First-principles data

underdense amorphous InGaZnO₄ of density 5.53 g/cm³, O atom (bonded to 4 In at 2.09 to 2.45 Å), defect-free, quenched sample 2 / r2SCAN with semicore states (remark: such values missed their lab check; a learned potential made the glass) / ¹⁷O NMR quadrupolar coupling parameter C_Q: -2.92 MHz
amorphous GaZnO_x (Ga/Zn = 1/2), O atom (bonded to 1 Ga and 2 Zn at 1.81 to 1.95 Å), defect-free, quenched sample 2 / HSE06 on r2SCAN geometries (remark: such values missed their lab check; a learned potential made the glass) / ¹⁷O NMR quadrupolar coupling parameter C_Q: 4.59 MHz